| crystal | space group | system | theory | remark | result |
|---|---|---|---|---|---|
| aminated monoclinic HfO2(001), with 3.8 bridging NH2 and 3.8 bridging OH per nm² | - | B atom (bonded to 3 Cl, and to O of the surface) of intact adsorbed BCl3, coverage 0.95 per nm² | r2SCAN on r2SCAN+rVV10 geometries | the surface is metastable, as it has a lower form | B Bader charge (ground state) 2.12 e; Bader charge of B with the core hole (hole charge included) 1.02 e; Bader electrons gained by the adsorbate upon core-hole creation (overestimates the charge transfer) 0.47 |
| Si substituted at the Zr position in non-crystalline Ni50Zr50 | - | averaged over sites | PBEsol on r2SCAN geometries | not checked against measurements; a learned potential made the glass; only 1 site gave a value; sites were chosen for an easy hop of the host's atom | barrier to jump into a neighbouring Zr vacancy 0.45 eV |
| amorphous In-Ga mixed oxide with a molar In-to-Ga ratio of 1:1 | - | In atom (bonded to 5 O; to 4 O without the defect; 3.93 Å from the defect) at interstitial H (charge -1; as H on metal; nearest metals In at 1.8 Å, In at 2.0 Å, Ga at 3.1 Å, Ga at 3.5 Å and Ga at 3.7 Å) | r²SCAN | such values missed their lab check, which had only other elements; a learned potential made the glass; usually not the lowest form at this charge | ¹¹⁵In NMR quadrupolar coupling parameter C_Q -229 MHz; electric field gradient asymmetry parameter 0.86 |
| amorphous In-Zn mixed oxide with a molar In-to-Zn ratio of 5:1 | - | O atom (neighbours In at 2.09 Å (which has 5 O), In at 2.21 Å (5 O), In at 2.25 Å (5 O), In at 2.29 Å (6 O); 2.47 Å from the defect) at an O vacancy with one H 3.4 Å away (charge -1; as H on metal; the missing O was bonded to 3 In and 1 Zn; the metals nearest to the vacant site are In at 1.7 Å, In at 2.0 Å, In at 2.4 Å, In at 2.5 Å and Zn at 3.7 Å) | LAK on r2SCAN geometries | such values missed their lab check; a learned potential made the glass; the structure isn't a minimum in HSE06; it may ionize in a larger cell; metals trap two of the electrons, and in HSE06 such forms are almost never as stable as charge +1; the sign means little, as η is near 1 | oxygen-17 quadrupolar coupling C_Q -0.71 MHz; electric field gradient asymmetry parameter 0.59 |
| HfZrO4 | Pc, no. 7 | Ga at the Hf position next to H at an interstitial site, polar orthorhombic phase, Hf and Zr in alternate (001) planes, charge -1, spin 1/2, about C1 symmetry, nucleus: Zr with 7 O at 2.03 to 2.28 Å, 3.28 Å from the atom with the most spin | r2SCAN on HSE06 geometries | this charge is never the stable one | quadrupolar coupling constant of ⁹¹Zr -22.8 MHz; atomic spin population (Voronoi partitioning) 0.004 electrons |
| surface reaction AlH(CH3)2* → Al(CH3)2* + H* over NiAl(110) (Al/Ni termination) at an acac coverage of 2.4 per nm² | - | 1.64 nm² cell, acac: acetylacetonate | optB88-vdW//rev-vdW-DF2 | the same calculation in rev-vdW-DF2 missed its lab check on clean surfaces' barriers | saddle-point energy with respect to the gaseous reactant -1.60 eV |
| amorphous In-Zn oxide (In:Zn = 1:5) | - | O atom (bonded to 4 Zn; 2.49 Å from the defect) at an O vacancy (charge +2; the missing O was bonded to 1 In and 3 Zn; nearest metals Zn at 2.2 Å, In at 2.3 Å, Zn at 2.3 Å, Zn at 2.5 Å and Zn at 3.3 Å) | r²SCAN | not checked against measurements; a learned potential made the glass; without the cell's charged background, about 0.2 eV higher per unit of positive charge; with the core hole its sign may differ | O 1s BE shift (initial state only) vs. mean O BE of the defect-free film 0.28 eV; initial-state oxygen 1s core-electron binding energy minus that of the same atom without the defect 0.25 eV |
| amorphous oxide with a metal composition of In:Ga:Zn = 3:2:1 | - | O atom (neighbours In at 2.18 Å (which has 5 O), In at 2.26 Å (6 O), In at 2.28 Å (6 O), In at 2.32 Å (5 O); 2.53 Å from the defect) at an O vacancy (charge +2; the missing O was bonded to 4 In; nearest metals In at 2.3 Å, In at 2.4 Å, In at 2.6 Å, In at 2.7 Å and Ga at 3.3 Å) | r2SCAN ΔSCF | not checked against measurements; a learned potential made the glass; the structure isn't a minimum in HSE06; without the cell's charged background, about 0.2 eV higher per unit of positive charge | ΔBE(O 1s) relative to the O mean in the defect-free film -0.25 eV |
| SiH3Cl(a) → SiH3(a) + Cl(a) on Si-terminated NbSi2(10-12) predosed to a coverage of 16.3 F atoms/nm² | - | 1.53 nm² surface supercell | harmonic transition-state theory on r2SCAN+rVV10//rev-vdW-DF2 | the same calculation in rev-vdW-DF2 missed its lab check on clean surfaces' barriers; the surface itself rearranges; an adsorbed state may be short-lived; it may split as it lands; the layer has a lower arrangement that the search missed; the barrier may be too high, as the path starts above the reactants' lowest state; the saddle has no imaginary mode on a rigid slab; the layer rearranges into a higher form than its reference, and a lower one may exist; may include a further rebuilding of the surface | lg(k_fwd/s⁻¹) at 200 °C -26.8; lg(k_fwd/s⁻¹) at 300 °C -20.4; lg(k_fwd/s⁻¹) at 400 °C -15.9 |
| ZB GaAs | - | Ga antisite on the As site next to N at the As position, charge -2, atom: As with 4 Ga at 2.42 to 2.57 Å, 3.9 Å from the defect | PBEsol ΔSCF on r2SCAN geometries | such values missed their lab check; one k-point can split like atoms by about 0.3 eV | As 3d binding energy shift with respect to the pristine bulk -0.58 eV |
| precursor complex for the gas-phase TaI5 + SiHCl → Ta(SiHClI)I4 insertion | - | singlet state | ωB97X-D3(BJ) | - | interatomic distance R(Ta-I) for the bond cleaved during the reaction 2.82 angstrom; Mayer bond order (MBO) of the Ta–I bond cleaved during the reaction 0.69; Ta–Si distance (bond formed in the reaction) 3.26 angstrom; bond order (Mayer) of the Ta–Si bond formed on going from reactants to products 0.23; Si–I distance (bond formed in the reaction) 2.64 angstrom; bond order (Mayer) of the Si–I bond formed on going from reactants to products 0.74 |
| zinc-blende CdTe | - | Ge at the Cd position, μ_tot(q = +2) = 0 μB, μ_tot(q = +1) = 1 μB | DD-r2SCAN | - | generalized coordinate change ΔQ, charge states +2/+1 4.09 amu^½ Å; maximum atomic displacement between charge states +2 and +1 0.14 angstrom |